Calculated properties

Mo2BiRbO8 (Pccm) was studied in r²SCAN+rVV10, where its magnetic moment per atom equals 0.00 μ_B/atom.
Mo2CH (P63/mmc) was studied in r2SCAN, where its magnetic moment per atom equals 0.00 μ_B/atom.
SrC4O4 (P4/m) was studied in r2SCAN, where its magnetic moment per atom equals 0.00 μ_B/atom.
AgBa2LiAs2 (P-6m2) was studied in r²SCAN+rVV10, where its magnetic moment per atom equals 0.00 μ_B/atom.
Within r2SCAN, SrPrCrO4 (I4mm) (remark: 4f moments left out) is found to have a magnetic moment per atom of 0.00 μ_B/atom.
Within r2SCAN, Tl2Li6P (Cmmm) is found to have a magnetic moment per atom of 0.00 μ_B/atom.
PdTe (R-3m) was studied in r²SCAN+rVV10, where its magnetic moment per atom equals 0.00 μ_B/atom.
Within r2SCAN, RhLuC2 (Amm2) is found to have a magnetic moment per atom of 0.00 μ_B/atom.
Within r2SCAN, LaAlSnS4 (P21) is found to have a magnetic moment per atom of 0.00 μ_B/atom.
Ca3RhC3N3 (P63/m) was studied in r2SCAN, where its magnetic moment per atom equals 0.00 μ_B/atom.
Within r2SCAN, α-PbO2-type GeO2 (Pbcn) is found to have a magnetic moment per atom of 0.00 μ_B/atom.
CdBiO3 (R3) was studied in vdW-DF3-opt2, where its magnetic moment per atom equals 0.00 μ_B/atom.
Within r2SCAN, CaTi2N3 (Immm) is found to have a magnetic moment per atom of 0.00 μ_B/atom.
BeRa2Cl6 (Fm-3m) was studied in r²SCAN+rVV10, where its magnetic moment per atom equals 0.00 μ_B/atom.
Within r2SCAN, K2PbBe2F8 (R-3m) is found to have a magnetic moment per atom of 0.00 μ_B/atom.
Hg3Sc3CN (P3m1) was studied in r²SCAN+rVV10, where its magnetic moment per atom equals 0.00 μ_B/atom.
Within r2SCAN, Tc2SmGe2 (I4/mmm) (remark: 4f moments left out) is found to have a magnetic moment per atom of 0.51 μ_B/atom.
Within r2SCAN, CoTh2Y3C2 (Pmmm) is found to have a magnetic moment per atom of 0.06 μ_B/atom.
Within r2SCAN, CsCl-type CaTl (Pm-3m) is found to have a magnetic moment per atom of 0.00 μ_B/atom.
AlRbSe2 (I-42d) was studied in r2SCAN, where its magnetic moment per atom equals 0.00 μ_B/atom.
SiAsH (P3m1) was studied in r2SCAN, where its magnetic moment per atom equals 0.00 μ_B/atom.
Within PBE, SnPdLa (P-62m) is found to have a magnetic moment per atom of 0.00 μ_B/atom.
Within r2SCAN, Ir2TiLi (Fm-3m) is found to have a magnetic moment per atom of 0.00 μ_B/atom.
Within r2SCAN, Pt3Mg3Ge2Sb (I-4m2) is found to have a magnetic moment per atom of 0.00 μ_B/atom.
Within r2SCAN, Y2Pa2CH3 (P3m1) is found to have a magnetic moment per atom of 0.09 μ_B/atom.
Within r²SCAN+rVV10, Al3GaRu2 (P4mm) is found to have a magnetic moment per atom of 0.00 μ_B/atom.
RbHSeO3 (P1) was studied in r2SCAN, where its magnetic moment per atom equals 0.00 μ_B/atom.
Within PBEsol, In2Pt6B (Fm-3m) is found to have a magnetic moment per atom of 0.00 μ_B/atom.
Within HSE06, CrLi2O3 (Immm) is found to have a magnetic moment per atom of 0.33 μ_B/atom.
CdBaSbP (P4/nmm) was studied in r²SCAN+rVV10, where its magnetic moment per atom equals 0.00 μ_B/atom.
Within HSE06, CuCsSe (Cmcm) is found to have a magnetic moment per atom of 0.00 μ_B/atom.
In2CdI4 (P21) was studied in r²SCAN+rVV10, where its magnetic moment per atom equals 0.00 μ_B/atom.